First-principles data

[r2SCAN+rVV10] α-quartz SiO2(10-10) with 7.6 vicinal silanols per nm², etch step (*O)Si(OH)3 + H2O(g) → *OH + Si(OH)4(g) (H2O breaking the last Si-O back bond; once the site has reacted with 2 H2O), simulation cell of 1.31 nm²: change in outward dipole moment per cell after the reaction step and removal of any gaseous product, relative to the surface before the step = -0.29 e Å